{"compound": "NbRhAu", "space_group": "I4mm", "method": "AM05", "density of states within about 0.2 eV of the Fermi energy [states/eV per atom]": 0.655, "average electron speed at the Fermi level [10⁵ m/s]": 3.388}
{"compound": "VZrS3Te", "space_group": "P3m1", "method": "rVV10", "mean atomic volume [Å³/atom]": 22.6}